Computed values

Zr4C (space group Pm-3m) by r²SCAN → electronic density of states near the Fermi level (within about 0.4 eV) 1.098 states/eV per atom
MoCoRhAl3 (space group Pmma), 2 + 2 superlattice by r²SCAN → mean Co–neighbor distance (8 nearest neighbors) 2.476 Å